DFT results

According to PBEsol, TaNb2AsO10 in Pm (-3% uniaxial strain along [010]) (remark: doubtful: the gap is so narrow that the bands may be inverted) has an electron band mass of 0.85 m_e.
According to PBE, CoPtNi2Al4 in I4/mmm, tetragonal ((001) biaxial strain, ε = -0.5%) has a theoretical bandgap energy of 0.0 eV.
Experiment gives unstrained Ga2O3 (ε (κ), Pna21) a smallest direct gap of 5.0 eV. According to HSE06, gallium oxide (Ga2O3) in Pna21, orthorhombic (lattice fixed to that of Al2O3) has a theoretical direct gap Eg,dir of 5.453 eV.
In the lab, CdSnO3 (perovskite structure, Pnma) shows a longitudinal speed of sound of 6.33 km/s (polycrystal) and a transverse speed of sound of 3.38 km/s (polycrystal). According to MACE-MPA-0 (machine-learned potential), CdSnO3 in Cm has a shear modulus (VRH average) of 29.64 GPa, an aggregate Young's modulus Y (VRH) of 82.15 GPa, a Voigt-Reuss-Hill Poisson ratio ν_VRH of 0.386, a speed of sound (longitudinal, polycrystalline) of 4.726 km s⁻¹, a transverse wave speed cT in a polycrystalline solid of 2.039 km s⁻¹ and a ΘD (elastic) of 291.6 K.